Calculated properties

At the HSE06 level, an O atom (bonded to 3 Al at 1.73 to 1.89 Å; 2.7 Å from the defect's centre; 5.2 Å into the amorphous Al2O3 from the interface at the Ga face (0001) of Al0.25Ga0.75N) at an O vacancy (charge +2; 3.2 Å into the amorphous Al2O3 from the interface at the N face (000-1) of Al0.25Ga0.75N) in a stack of Al2O3 on Al0.25Ga0.75N(0001) (remark: one small model of the interface; the glass has partly ordered; includes a wider rearrangement of the stack; atoms move off their sites) shows a net charge on O from ground-state IAO population analysis of -0.89 e.

According to scalar-relativistic r2SCAN, the isolated neutral K–Sn diatomic system (lowest-lying state found, unrestricted orbitals) has a number of excess majority-spin electrons at a distance of 1.2 Å of 1, a number of excess majority-spin electrons at a distance of 1.3 Å of 1, a number of excess majority-spin electrons at a distance of 1.4 Å of 1, a number of excess majority-spin electrons at a distance of 1.5 Å of 1, a number of excess majority-spin electrons at a distance of 1.6 Å of 1 and a number of excess majority-spin electrons at a distance of 1.8 Å of 1.

At the optB88-vdW//rev-vdW-DF2 level, the elementary step Pt(CH3)2(CO)2* → Pt(CH3)(CO)2* + CH3* on Si-terminated PtSi(011) (b < a < c setting) (remark: this method puts whole depositions too far uphill) shows a ΔE_rxn (species adsorbed separately) of -1.37 eV.

At the HSE06//r2SCAN+rVV10 level, the reaction O(surface) + 2 HBr(g) → 2 Br(surface) + H2O(g) on originally adsorbate-free amorphous InGaZnO4 following oxygen-to-bromine exchange (3.4 O removed per nm², 2 Br added per O removed) (A = 1.16 nm² per surface cell) (remark: not checked against measurements; a rebuilt layer, which a real surface needn't reach; one patch of a glass that a learned potential made) shows an integral reaction energy at this coverage, averaged from zero coverage of -2.40 eV and an average ΔE of reaction over the coverage range from 1.7 per nm² to the present coverage of -1.89 eV.

According to r2SCAN+rVV10 with PBEsol's Born charges and ε∞, anatase-type TiO2 containing 1 oxygen vacancy and 2 Ti-site Gd for every 16 formula units (most stable of the configurations tested, unstressed P1 structure, axes as in ideal anatase with a ≤ b, single-domain constant-strain values at 0 K) (remark: this method missed its lab check; the anatase cell is probably only metastable; the cell is polar, so this may be a frozen ferroelectric's response) has a ⟨εs⟩ of 35.4, an εs along a of 35.7, a static permittivity εb of 48.7 and an εc(0) of 21.7.

According to r2SCAN + Boltzmann transport with a constant relaxation time, K3Au5Tl (space group #74) (r2SCAN-relaxed structure, a < c < b) (remark: this method missed its lab check on Hall coefficients for a constant mean free path) has a 295 K ordinary Hall coeff. (low field, B along a, − for electrons, + for holes) of -15.3 ×10⁻¹⁰ m³/C, a low-field ordinary Hall constant at 295 K for a field applied along the b direction (positive if hole-like) of -11.4 ×10⁻¹⁰ m³/C, a 295 K low-field ordinary Hall coefficient (B along c, electrons negative, holes positive) of -1.43 ×10⁻¹⁰ m³/C and an ordinary Hall effect (OHE) coefficient averaged over orientations at 295 K (weak field, negative for electrons) of -9.38 ×10⁻¹⁰ m³/C.

According to PBE0-D3(BJ)//ωB97X-D3(BJ), the precursor complex for gas-phase formation of W(CH3O)(OH)F4 by addition of WOF4 and CH3OH (multiplicity: singlet) (remark: not checked against measurements) has a ΔH_298 with respect to the isolated reactants of -38.8 kJ mol⁻¹.

At the HSE06 (relaxed in HSE06) level, interstitial H in amorphous In-Zn oxide (In:Zn = 1:5) (mean over sites, Fermi level at the conduction band minimum, against ½H2) (remark: a learned potential made the glass; not checked against measurements) shows a formation energy at charge +1 of -0.83 eV and an E_form at charge -1 (only hydride sites included at charge -1) of 1.09 eV.

According to transition-state theory on HSE06-D3(BJ)//r2SCAN+rVV10, the reaction O-H* + Ru(tmm)(CO)3 → O-Ru(CO)3(tmm·H)* (Ru(tmm)(CO)3 = tricarbonyl(trimethylenemethane)ruthenium) at a full inhibitor layer of butyltrihydroxysilane (bound by Si(nBu)(OH)3 + H* → SiC4H11O2* + H2O; 2.8 per nm²), less one molecule per cell, on amorphous SiO2 surface bearing 4.1 OH groups per nm² (cell footprint 1.45 nm², gas pressure set to 10 Pa) (remark: not checked against measurements; one patch of a glass that a learned potential made; the slab has a lower form; with estimated vibrations) has an Arrhenius activation energy for reaction from the adsorbed state (250 °C) of 0.90 eV, a log10 of the surface reaction rate constant relative to the adsorbed state, k in s⁻¹, T = 250 °C of 3.3, a log10 of the backward rate constant (s⁻¹) at 250 °C of 5.8 and a log10 of the forward turnover frequency in s⁻¹ at 250 °C, neglecting the reverse reaction of -4.8.

According to transition-state theory on optB88-vdW//r2SCAN+rVV10, 3-hexyne adsorbed on W(110) (clean surface) (cell footprint 1.13 nm², gas pressure set to 10 Pa) (remark: not checked against measurements) has a log10 of the equilibrium site occupancy (fraction of sites) by the intact molecule at 250 °C, neglecting reactions of 0.0.

At the r²SCAN level, an In atom (bonded to 6 O; to 5 O without the defect; 3.12 Å from the defect) at interstitial H (charge -1; as H on metal; nearest metals Ga at 1.8 Å, In at 2.0 Å, In at 2.7 Å, In at 3.1 Å and In at 3.4 Å) in amorphous In-Ga oxide (In:Ga = 1:1) (remark: such values missed their lab check, which had only other elements; a learned potential made the glass; usually not the lowest form at this charge; includes a lasting rearrangement of the glass) shows a ¹¹⁵In quadrupole coupling C_Q (eQV_zz/h) of -231 MHz and an electric field gradient asymmetry parameter of 0.65.

At the RPBE on rescaled rev-vdW-DF2 geometries level, Zn in place of one Mo atom 2.4 Å below the Si-terminated hexagonal MoSi2(10-11) surface (remark: the same calculation in rev-vdW-DF2 missed its lab check on pure metals; metastable, as a structure with a displaced host atom lies lower) shows a substitution energy E_sub (Zn on the Mo site, elemental solid reference states) of 2.75 eV and a segregation energy ΔE_seg referenced to a like site 4.6 Å beneath the surface (negative values favour this site) of -0.58 eV.